Computed values

Formula & Symmetry & Method & ΔH_mix relative to CsLiTeCl6 (P312) and CsLiTeBr6 (P312) [meV atom⁻¹] \\
\hline
CsLiTeBr5Cl & P1, no. 1 & HSE & -0.183 \\
CsLiTeBr2Cl4 & C2 & HSE & -1.914 \\